r²SCAN run on TiSnF6 (C2/c) finished: average longitudinal optical (LO) phonon energy = 43 meV
r²SCAN run on Bi₂ClO₄Tb (P4/mmm, tetragonal) finished: average longitudinal optical (LO) phonon energy = 47 meV
r²SCAN run on NaS₂Sc (R3̄m, rhombohedral) finished: average longitudinal optical (LO) phonon energy = 45 meV
r²SCAN run on IrSSi (P2₁/c, monoclinic) finished: average longitudinal optical (LO) phonon energy = 49 meV
r²SCAN run on Cu₂InO₄Sc (P3̄m1, trigonal) finished: average longitudinal optical (LO) phonon energy = 62 meV
r²SCAN run on InAsO3 (R3m) finished: average longitudinal optical (LO) phonon energy = 63 meV
r²SCAN run on AgN₂P (I4̄2d, tetragonal) finished: average longitudinal optical (LO) phonon energy = 84 meV
r²SCAN run on stannite BeCu₂S₄Sn finished: average longitudinal optical (LO) phonon energy = 42 meV
r²SCAN run on BS₃Tl₃ (P2₁/m, monoclinic) finished: average longitudinal optical (LO) phonon energy = 19 meV
r²SCAN run on Ag₂CdGeS₄ (Pna2₁, orthorhombic) finished: average longitudinal optical (LO) phonon energy = 31 meV
r²SCAN run on Ir₂S₄Zn (Fd3̄m, cubic) finished: average longitudinal optical (LO) phonon energy = 23 meV
r²SCAN run on SSeZn₂ (P4̄m2, tetragonal) finished: average longitudinal optical (LO) phonon energy = 37 meV